Crystal  Space group  Method  Energy of mixing from CdGa4Sb4S and CdGa4Sb4Te in the R3m structure [meV/atom]
Cd2Ga8Sb8TeS  Pm  SG4  -0.835